compound  symmetry  system  theory  remark  result
YLa2O4Cl  No. 123  -  DFT (PBEsol)  without LO-TO splitting  highest-frequency Γ mode without LO–TO splitting 552 cm^-1
GaBSb2  No. 160  -  DFT-LDA  -  N(E) within ~0.2 eV of EF 0.061 states/eV per atom
COS  No. 160  at 1 GPa  rVV10  -  average volume per atom 18.5 A^3/atom
lithium cadmium gallium sulfide LiCd2GaS4  No. 121  -  DFT (PBEsol)  -  heat of formation -0.85 eV atom⁻¹
RhNiPd4 intermetallic  No. 38  -  DFT (PBEsol)  -  N(E) within ~0.2 eV of EF 1.808 states/eV per atom; spin polarization near the Fermi level -43.13 %; largest local magnetic moment (spin contribution) 0.931 Bohr magnetons
copper gold telluride Cu3AuTe2  No. 214  -  SevenNet-0 (machine-learned potential)  -  heat of formation 0.03 eV atom⁻¹
Ti2Fe2Rh2ZnAl  No. 115  -  BEEF-vdW  -  magnetic moment per atom 0.04 Bohr magnetons per atom
Mo12IrPt3  Fm-3  -  DFT (PBEsol)  -  N(E) within ~0.4 eV of EF 1.021 states/eV per atom
RbAlAsH  P63mc  -  HSE06 hybrid DFT  -  bulk elastic modulus 36 GPa
chromium tantalum niobium nitride CrTa2NbN4  No. 160  -  DFT (PBEsol)  doubtful: this method may have relaxed the cell to another structure than the given one  average volume per atom 10.1 A^3/atom
cesium potassium thallium chloride CsK2TlCl4  No. 10  -  PBEsol0  -  computed lowest direct band-gap energy E_dir 5.677 eV; median of the optical transition energies 10.81 eV
CrGa12 intermetallic  No. 204  -  r2SCAN meta-GGA  doubtful; without LO-TO splitting  highest-frequency Γ mode without LO–TO splitting 227 cm^-1
iridium nickel silicide IrNiSi  No. 129  -  RPA@r²SCAN  -  heat of formation -0.41 eV atom⁻¹
Mn5Au7  C2/m  -  MACE-MPA-0 (machine-learned potential)  -  average volume per atom 16.9 A^3/atom
hafnium niobium oxide Hf3NbO8  No. 65  +1.5% uniaxial strain along [010]  r2SCAN meta-GGA  -  N(E) within ~0.4 eV of EF 0.416 states/eV per atom; total energy per atom referenced to zero strain 3.501 meV/atom; tension-positive uniaxial stress 7.048 GPa
MnGe4Te5  No. 79  -  DFT (PBEsol)  not the ground state  lowest zone-center optical phonon frequency (negative if imaginary) 36.31 cm^-1